Computed values

r2SCAN run on SrPd3Ag2 [No. 191] finished: unscreened plasma frequency = 4.4 eV, rms Fermi velocity = 0.65 ×10⁶ m/s, D(EF) including both spins = 0.34 per eV per atom, electron–phonon coupling constant λ = 0.23, electron–phonon transport coupling constant λtr = 0.20, median phonon energy weighted by α_tr²F(ω)/ω = 7.5 meV
PBEsol run on L12 VPd3 finished: plasma energy of the carriers of each spin = 2.9 eV, single-spin density of states at the Fermi energy = 0.69 per eV per atom, electron-phonon coupling strength for carriers of either spin = 0.48, λtr (each spin) = 0.61
r2SCAN run on Y2MgGe2 [No. 127] finished: plasma frequency along the a axis = 2.3 eV, Drude plasma energy ħω_p in the c direction = 3.3 eV
r2SCAN run on cuprostibite (dicopper antimonide) finished: plasma frequency along the a axis = 6.9 eV, Drude plasma energy ħω_p in the c direction = 5.7 eV